| Crystal | System | Method | Remark | C 1s core-level shift relative to the same atom in the defect-free structure [eV] |
|---|---|---|---|---|
| SiO2 on the {0001} faces of 4H-SiC (structural model 3) | C atom (bonded to 1 O at 1.48 Å and 3 Si at 1.89 to 1.91 Å; 3.2 Å from the defect's centre; 0.8 Å into the 4H-SiC from the interface at the C face (000-1) of 4H-SiC) at a C dangling bond (backed by three Si) with added F (charge 0; at the interface at the C face (000-1) of 4H-SiC) in a stack | HSE06 ΔSCF | atoms' shifts narrowly missed their lab check; one small model of the interface | 0.03 |